Task: estimate the HSE06 result for Ti at the Si position next to a Si vacancy in 4H-silicon carbide in P63mc (4H polytype, charge -3, spin 1/2, on the hexagonal site of Si and the quasi-cubic site of Si, about C1 symmetry, nucleus: Ti with 4 C at 1.85 to 2.19 Å, part of the defect, 4.32 Å from the atom with the most spin).
Answer: N↑ − N↓ in the atom's Voronoi cell 0.006 electrons, PAW-sphere p spin population of the atom 0.001 electrons and atomic d spin population ρ_d (PAW sphere) 0.005 electrons

Task: estimate the HSE06 result for a vacancy of O in monoclinic HfO2 in P21/c (charge -1, spin 1/2, on the O site with 4 Hf at a mean 2.20 Å, about C1 symmetry, nucleus: Hf with 7 O at 2.04 to 2.26 Å, 5.75 Å from the atom with the most spin).
Answer: N↑ − N↓ in the atom's Voronoi cell 0.012 electrons, spin-up minus spin-down s occupation in the atom's PAW sphere 0.001 electrons and atomic d spin population ρ_d (PAW sphere) 0.011 electrons

Q: What does HSE06 give for Nb on a lattice site in silicon-I (charge 0, spin 1/2, about D2d symmetry, nucleus: Si with 4 Si at 2.34 to 2.36 Å, 3.88 Å from the atom with the most spin, mean of 8 alike)?
A: The N↑ − N↓ in the atom's Voronoi cell is 0.010 electrons, the spin-up minus spin-down s occupation in the atom's PAW sphere is 0.003 electrons and the PAW-sphere p spin population of the atom is 0.003 electrons.

Task: estimate the DD-PBE0 on HSE06 geometries result for Si on the N site in beta-silicon nitride in P63/m (charge +2, spin 1/2, on the N site with 3 Si at a mean 1.73 Å, about C1 symmetry, nucleus: Si with 3 N at 1.69 to 1.72 Å and 1 Si at 2.21 Å, 2.21 Å from the atom with the most spin).
Answer: N↑ − N↓ in the atom's Voronoi cell 0.029 electrons

Task: estimate the PBEsol on HSE06 geometries result for P at the Si position next to a native O interstitial in alpha-quartz silica (charge 0, spin 1/2, about C2 symmetry, nucleus: P with 5 O at 1.57 to 1.65 Å, part of the defect, 1.57 Å from the atom with the most spin).
Answer: N↑ − N↓ in the atom's Voronoi cell -0.019 electrons

Task: estimate the r²SCAN on HSE06 geometries result for C at the O position in B4 zinc oxide (charge +1, spin 3/2, about C3v symmetry, nucleus: Zn with 4 O at 1.96 to 1.99 Å, 3.81 Å from the atom with the most spin, mean of 6 alike) (remark: this charge is never the stable one).
Answer: N↑ − N↓ in the atom's Voronoi cell -0.001 electrons

Task: estimate the r²SCAN on HSE06 geometries result for a Sn vacancy in rutile tin dioxide (charge -1, spin 1/2, about C1 symmetry, nucleus: Sn with 6 O at 1.95 to 2.10 Å, 4.43 Å from the atom with the most spin) (remark: the state is in doubt).
Answer: N↑ − N↓ in the atom's Voronoi cell 0.000 electrons

Task: estimate the r²SCAN on HSE06 geometries result for a Si vacancy next to the H interstitial in zinc-blende SiGe (an ordered alloy, charge -2, spin 1/2, about Cs symmetry, nucleus: Si with 4 Ge at 2.41 to 2.47 Å, 2.47 Å from the atom with the most spin, mean of 2 alike).
Answer: N↑ − N↓ in the atom's Voronoi cell 0.067 electrons

Q: What does HSE06 give for interstitial O in cubic Y2O3 in Ia-3 (charge +1, spin 1/2, about C1 symmetry, nucleus: Y with 6 O at 2.16 to 2.32 Å, 2.29 Å from the atom with the most spin)?
A: The N↑ − N↓ in the atom's Voronoi cell is -0.005 electrons, the spin-up minus spin-down s occupation in the atom's PAW sphere is -0.001 electrons, the PAW-sphere p spin population of the atom is -0.003 electrons and the atomic d spin population ρ_d (PAW sphere) is -0.006 electrons.

Q: What does r²SCAN on HSE06 geometries give for F on a lattice site in cubic carbon (C) in Fd-3m (charge -1, spin 1, about C3v symmetry, nucleus: C with 4 C at 1.52 to 1.55 Å, 2.33 Å from the atom with the most spin, mean of 3 alike)?
A: The N↑ − N↓ in the atom's Voronoi cell is 0.033 electrons.

Q: What does PBEsol on HSE06 geometries give for a Si vacancy in tetragonal hafnium silicate (HfSiO4) in I41/amd (charge -2, spin 1, about C2 symmetry, nucleus: Hf with 8 O at 1.98 to 2.42 Å, 2.13 Å from the atom with the most spin, mean of 2 alike) (remark: this charge is never the stable one)?
A: The N↑ − N↓ in the atom's Voronoi cell is -0.006 electrons.

Task: estimate the DD-PBE0 on HSE06 geometries result for a single vacancy in diamond-cubic germanium (at the measured lattice, charge -2, spin 1, about C3v symmetry, nucleus: Ge with 4 Ge at 2.46 to 2.52 Å, 4.44 Å from the atom with the most spin, mean of 3 alike) (remark: the ground state is unsure; probably depends on the cell's size; sensitive to the k-mesh).
Answer: N↑ − N↓ in the atom's Voronoi cell 0.018 electrons

Task: estimate the DD-PBE0 on HSE06 geometries result for Fe at the Si position in sinoite (disilicon dinitride oxide) (charge +1, spin 3/2, about C1 symmetry, nucleus: Si with 1 O at 1.61 Å and 3 N at 1.71 to 1.76 Å, 3.14 Å from the atom with the most spin) (remark: the ground state is unsure).
Answer: N↑ − N↓ in the atom's Voronoi cell 0.018 electrons

Task: estimate the r²SCAN on HSE06 geometries result for O at the As position next to a Ga vacancy in zinc-blende gallium arsenide (charge -1, spin 1/2, about Cs symmetry, nucleus: Ga with 4 As at 2.44 to 2.47 Å, 2.44 Å from the atom with the most spin, mean of 2 alike).
Answer: N↑ − N↓ in the atom's Voronoi cell 0.006 electrons

Task: estimate the r²SCAN on HSE06 geometries result for Cu on In's site in bixbyite In2O3 in Ia-3 (charge +1, spin 3/2, on the In site with 6 O at a mean 2.18 Å, about C1 symmetry, nucleus: Cu with 6 O at 1.99 to 2.08 Å, part of the defect and with the most spin) (remark: the ground state is unsure).
Answer: N↑ − N↓ in the atom's Voronoi cell 0.970 electrons

Q: What does r²SCAN on HSE06 geometries give for a vacancy of In in zinc-blende InP in F-43m (charge 0, spin 1/2, about Cs symmetry, nucleus: In with 4 P at 2.56 to 2.57 Å, 4.36 Å from the atom with the most spin, mean of 2 alike) (remark: a lower, rearranged state exists; the state is in doubt)?
A: The N↑ − N↓ in the atom's Voronoi cell is 0.020 electrons.